| Formula | Symmetry | System | Method | ΔE_sub [eV] |
|---|---|---|---|---|
| Zr9Mo4O3 | P63/mmc | Hf substituting for Zr (14-fold site), 1 in 18 | r2SCAN+D3(BJ)-ATM | -0.03 |